First-principles data

transition-state theory on rev-vdW-DF2//r2SCAN+rVV10 predicts that the reaction Mo(cht)(CO)3 → Mo(cht)(CO)2* + CO (Mo(cht)(CO)3 = tricarbonyl(cycloheptatriene)molybdenum) on amorphous SiO2 with 4.1 OH per nm² (1.45 nm² cell, gas at 10 Pa) (remark: this method missed its lab check on sticking probabilities; one patch of a glass that a learned potential made; the slab has a lower form) has an Arrhenius activation energy of the surface reaction starting from the adsorbed state at 250 °C of 1.84 eV, a log10 of the surface reaction rate constant relative to the adsorbed state, k in s⁻¹, T = 250 °C of -3.6, a base-10 logarithm of the reverse rate coefficient in s⁻¹ at 250 °C of 10.1 and a log10 γ (γ = reaction probability per collision) at 250 °C of -13.9.